DFT results

compound	symmetry	case	theory	result
Al2SeSCl2	Pm	-	QSGW	threshold energy for strong absorption (10 per micrometer) 6.878 eV; optical reflectivity at a wavelength of 589 nm 9.338 %; refractive index at 589 nm 1.880; extinction coefficient k at 589 nm 0.000; refractive index at 193 nm 2.376; extinction coefficient k at 193 nm 0.011
MoO6Sr3	C2/m	at 20 GPa	DFT (PBEsol)	threshold energy for strong absorption (10 per micrometer) 3.008 eV; optical reflectivity at a wavelength of 589 nm 17.55 %; refractive index at 589 nm 2.442; extinction coefficient k at 589 nm 0.000; refractive index at 193 nm 2.052; extinction coefficient k at 193 nm 0.110
Pb5Se4Te4Zn3	Cm	on the lattice of Zn3Hg5Se4Te4	r2SCAN meta-GGA	threshold energy for strong absorption (10 per micrometer) 1.307 eV; optical reflectivity at a wavelength of 589 nm 41.68 %; refractive index at 589 nm 4.197; extinction coefficient k at 589 nm 1.333; refractive index at 193 nm 1.313; extinction coefficient k at 193 nm 1.949
ordered Si1.5Ge0.5C3	Cm	-1.2% uniaxial strain along [100]	r2SCAN meta-GGA	threshold energy for strong absorption (10 per micrometer) 3.790 eV; optical reflectivity at a wavelength of 589 nm 23.38 %; refractive index at 589 nm 2.872; extinction coefficient k at 589 nm 0.028; refractive index at 193 nm 3.669; extinction coefficient k at 193 nm 1.519
AlAsSiS	P3m1	-1% biaxial strain in the (0001) plane	RS-DDH	threshold energy for strong absorption (10 per micrometer) 3.312 eV; optical reflectivity at a wavelength of 589 nm 23.94 %; refractive index at 589 nm 2.916; extinction coefficient k at 589 nm 0.000; refractive index at 193 nm 2.173; extinction coefficient k at 193 nm 2.030
BeCu2GeS4	I-4	-0.5% biaxial strain in the (001) plane	GW (G0W0@r2SCAN)	threshold energy for strong absorption (10 per micrometer) 2.636 eV; optical reflectivity at a wavelength of 589 nm 25.39 %; refractive index at 589 nm 3.031; extinction coefficient k at 589 nm 0.010; refractive index at 193 nm 2.478; extinction coefficient k at 193 nm 1.651
MgO7Si2Ti	C2	-	SCAN+rVV10	threshold energy for strong absorption (10 per micrometer) 3.981 eV; optical reflectivity at a wavelength of 589 nm 10.52 %; refractive index at 589 nm 1.960; extinction coefficient k at 589 nm 0.000; refractive index at 193 nm 2.070; extinction coefficient k at 193 nm 0.501
Ba2BiO6Ta	C2/m	+1.5% uniaxial strain along [001]	HSE06 hybrid DFT	threshold energy for strong absorption (10 per micrometer) 4.285 eV; optical reflectivity at a wavelength of 589 nm 13.85 %; refractive index at 589 nm 2.185; extinction coefficient k at 589 nm 0.000; refractive index at 193 nm 2.600; extinction coefficient k at 193 nm 1.100
CuAu-I ordered InGaAs2	P-4m2	-	TASK	threshold energy for strong absorption (10 per micrometer) 2.275 eV; optical reflectivity at a wavelength of 589 nm 31.81 %; refractive index at 589 nm 3.549; extinction coefficient k at 589 nm 0.351; refractive index at 193 nm 1.791; extinction coefficient k at 193 nm 2.308
AgAuBr4	C2/m	-	SOGGA11	threshold energy for strong absorption (10 per micrometer) 0.595 eV; optical reflectivity at a wavelength of 589 nm 24.93 %; refractive index at 589 nm 2.075; extinction coefficient k at 589 nm 1.266; refractive index at 193 nm 2.351; extinction coefficient k at 193 nm 0.573
ordered In0.1Ga0.1Al0.8As0.4Sb0.6	Pm	-	r2SCAN meta-GGA	threshold energy for strong absorption (10 per micrometer) 2.354 eV; optical reflectivity at a wavelength of 589 nm 34.69 %; refractive index at 589 nm 3.848; extinction coefficient k at 589 nm 0.248; refractive index at 193 nm 0.990; extinction coefficient k at 193 nm 2.436
chalcopyrite BCuSe2	-	-1.5% biaxial strain in the (001) plane	SOGGA11	threshold energy for strong absorption (10 per micrometer) 2.394 eV; optical reflectivity at a wavelength of 589 nm 36.04 %; refractive index at 589 nm 4.002; extinction coefficient k at 589 nm 0.100; refractive index at 193 nm 2.568; extinction coefficient k at 193 nm 2.183
HfLi2SSe2	C2/m	-	DFT (PBEsol)	threshold energy for strong absorption (10 per micrometer) 1.926 eV; optical reflectivity at a wavelength of 589 nm 32.92 %; refractive index at 589 nm 3.550; extinction coefficient k at 589 nm 0.684; refractive index at 193 nm 1.996; extinction coefficient k at 193 nm 1.832
ε-FeSi	P213	-	r2SCAN meta-GGA	threshold energy for strong absorption (10 per micrometer) 0.844 eV; optical reflectivity at a wavelength of 589 nm 48.16 %; refractive index at 589 nm 4.251; refractive index at 193 nm 2.948; extinction coefficient k at 193 nm 2.315
KNb3O9Rb2	P3m1	-	HSE06 hybrid DFT	threshold energy for strong absorption (10 per micrometer) 5.032 eV; optical reflectivity at a wavelength of 589 nm 12.71 %; refractive index at 589 nm 2.108; extinction coefficient k at 589 nm 0.000; refractive index at 193 nm 2.524; extinction coefficient k at 193 nm 1.260
NaScTe2	R-3m	-	LAK	threshold energy for strong absorption (10 per micrometer) 1.907 eV; optical reflectivity at a wavelength of 589 nm 31.64 %; refractive index at 589 nm 3.426; extinction coefficient k at 589 nm 0.677; refractive index at 193 nm 2.350; extinction coefficient k at 193 nm 1.694